gaseous TaHCl2⁺, doublet, cation of: dichlorohydridotantalum | ωB97X-D3(BJ) | q_Hirshfeld(Ta) 0.92 e | q_Hirshfeld(H) -0.06 e | Hirshfeld net atomic charge on each chlorine 0.07 e | unpaired spin population on tantalum from Hirshfeld analysis 0.97 | unpaired spin population on hydrogen from Hirshfeld analysis 0.00 | per-atom Cl Hirshfeld spin population 0.01
the gas-phase protolysis CrO2Cl2 + HCOOH → CrO2(HCOO)Cl + HCl | PW6B95-D3(BJ)//ωB97X-D3(BJ) (remark: the same calculation in ωB97M-V missed its lab check on activation energies) | activation enthalpy ΔH‡ at 298 K for the singlet pathway from isolated reactants 61.6 kJ/mol
polar orthorhombic (Pca21) ZrO₂ with Gd on 6.25% of the cation sites and compensating vacancies on 1.56% of the O sites, stress-free, one quasi-random Zr30Gd2O63 cell, uniform polarization reversal with oxygen crossing the cation planes, through Pbcm | r2SCAN+rVV10 (remark: this method missed its lab check; real films switch at far lower fields) | intrinsic Ec from the steepest slope of the path (forward) 15.1 MV/cm | intrinsic coercive field for backward switching, from the steepest slope of the energy path 13.8 MV/cm
Ag_3 on F-terminated TiN(111), F filling every site of the next N layer, lowest form found, unreacted with the surface | PBEsol (remark: the same calculation in r2SCAN+rVV10 missed its lab check; a cluster changed between flat and heaped in this method; an idealized termination) | Eb/n relative to isolated adatoms (positive = attractive) 1.11 eV | E_(N−1) + E1 − EN (adsorbed clusters and isolated adatom) 1.36 eV | E_form per atom (vs. bulk metal) 1.93 eV | average energy per atom needed to remove all atoms of the cluster from the surface to vacuum as free atoms 1.15 eV
the gas-phase reaction ScCl2 → ScCl + Cl | a collision-limit estimate on ωB97M-V//PBE0-D3(BJ) (remark: not checked against measurements; spin-contaminated; a ground state's spin is unsure) | log10 of an upper bound on the high-pressure rate constant in s⁻¹ at 200 °C -38.7 | log10 of an upper bound on the high-pressure rate constant in s⁻¹ at 300 °C -29.3 | log10 of an upper bound on the high-pressure rate constant in s⁻¹ at 400 °C -22.7
a free-standing (101) film of 6 cation layers cut from tetragonal (P42/nmc) HfO2, indexed on a 3.6 × 3.6 × 5.2 Å cell, bare, doped with 2 Sm for Hf and 1 O vacancy per 45 Å² cell, dopants in the outermost cation layer | r2SCAN+rVV10 (remark: not checked against measurements; the doped film is only metastable) | solution energy (taking up bixbyite Sm2O3 and giving off monoclinic HfO2) -1.071 eV per Sm | dopant-induced shift in the vacuum-level step ΔE_vac (dopant side minus far side) -0.21 eV
BaSnO₃ in its perovskite form, (110) film at +2% biaxial strain, space group Cmmm | HSE06 on r2SCAN+rVV10 geometries (remark: not checked against measurements) | calculated bandgap 2.21 eV
an N dangling bond (backed by three Ga) near the interface of Si3N4 on the polar faces of GaN, 0.8 Å into the GaN from interface 2, the N face, (000-1), of GaN against Si3N4, total charge 0, reaction: N-H + H′2 → N-H′ + HH′ | RPBE (remark: one path at one site in one model; an end point may not be fully relaxed; more than one step, with one saddle converged; not checked against measurements) | TS energy vs. isolated neutral passivated site + H₂(g) 1.43 eV
amorphous Ga-Zn oxide (Ga:Zn = 1:2), Zn atom (bonded to 5 O; to 4 O without the defect; 3.72 Å from the defect) at interstitial H (charge -1; as H on metal; nearest metals Zn at 1.6 Å, Zn at 1.6 Å, Zn at 2.6 Å, Zn at 2.8 Å and Zn at 3.5 Å) | HSE06 on r2SCAN geometries (remark: such values missed their lab check; a learned potential made the glass; usually not the lowest form at this charge; includes a lasting rearrangement of the glass) | ⁶⁷Zn NMR quadrupolar coupling parameter C_Q 40.8 MHz
one Ga atom on free-standing monolayer h-BN with a four-atom hole (one N and its three neighbours) whose 6 rim atoms are replaced by O | rev-vdW-DF2 on r2SCAN+rVV10 geometries (remark: the same calculation in r2SCAN+rVV10 missed its lab check) | adsorption energy at the most stable site, relative to the isolated atom (positive = bound) 0.40 eV | transition-state energy for penetration relative to the free atom 0.04 eV | energy at the most stable site relative to an adatom on the pristine sheet -0.09 eV | ETS for penetration vs. adatom on the pristine sheet 0.35 eV
dehydrated a-SiO₂ (strained, exposed Si sites, 1.4 free OH nm⁻²), N atom (bonded to H and 2 C) of intact adsorbed imidazole, coverage 0.69 per nm² | PBEsol ΔSCF on r2SCAN+rVV10 geometries (remark: its lab check passed, but had no case like this; one small patch, and a learned potential made the glass; the surface is metastable, as it has a lower form) | N 1s binding energy (referenced to the vacuum level of the adsorbate-free surface, calibrated to one measured line) 408.50 eV
am-HfO₂ with a surface F concentration of 6.7 at./nm², Mo atom (in ClMoO2; bonded to 2 O and Cl, and to O of the surface) of reacted MoO2Cl2 (split into ClMoO2 (on Hf and O) and Cl (on Hf)), coverage 0.84 per nm² | r2SCAN on r2SCAN+rVV10 geometries (remark: one small patch, and a learned potential made the glass; the surface is metastable, as it has a lower form; other products may be lower; less sure, as electrons probably drifted into a level that the hole pulls down) | Bader atomic charge q(Mo) in the core-hole final state, hole charge counted 2.27 e | increase in the adsorbate's Bader electron population with the core hole (an overestimate of the charge transfer) 0.55
adsorbate-free Si(001)-(2x1), band of the scissor of SiH2 bonded to Cl and Si (one mode per cell) at the reacting site after the step SiH3Cl(g) → SiH2Cl* + H* (at the two atoms of one dimer (bare Si and bare Si)), 2.4 nm² cell | rev-vdW-DF2 (remark: the product may have lower forms) | ν̃_harm 895 cm-1
reaction Ru(EtCp)(dmpd)* → Ru(EtCp)* + dmpd* on Ru(10-15) precovered with 11.8 H per nm², 1.69 nm² cell, dmpd: 2,4-dimethylpentadienyl | r2SCAN+rVV10//rev-vdW-DF2 (remark: the same calculation in rev-vdW-DF2 missed its lab check on clean surfaces' barriers) | intrinsic activation energy of the surface step, from the adsorbed reactant 0.43 eV | TS energy vs. gas-phase reactant -2.86 eV | change in transition-state energy from the clean surface, with both energies relative to the gas 1.27 eV
oxygen vacancy close to the interface between amorphous Al₂O₃ and (2̄01) β-Ga₂O₃, 0.8 Å into the β-Ga2O3 from interface 2, at a site bonded to 3 Ga | HSE06 (remark: one site in one model; a metastable level; this method missed its lab check; includes rebonding) | vertical level above valence band of β-Ga2O3 (charge +1 to 0) 4.14 eV | Franck-Condon relaxation energy in charge state 0 after the vertical transition from +1 1.43 eV | vertical level above valence band of β-Ga2O3 (charge 0 to +1) 1.22 eV | Franck-Condon relaxation energy in charge state +1 after the vertical transition from 0 1.49 eV | total mass-weighted displacement, +1/0 4.2 amu^½ Å
a-In-Zn-O (cation ratio In:Zn = 1:5), Zn atom (bonded to 4 O; 3.83 Å from the defect) at an O vacancy (charge +2; the missing O was bonded to 4 Zn; nearest metals Zn at 2.1 Å, Zn at 2.5 Å, Zn at 2.6 Å, Zn at 2.7 Å and Zn at 3.7 Å) | LAK on r2SCAN geometries (remark: such values missed their lab check; a learned potential made the glass; includes a lasting rearrangement of the glass) | ⁶⁷Zn NMR quadrupolar coupling parameter C_Q -18.3 MHz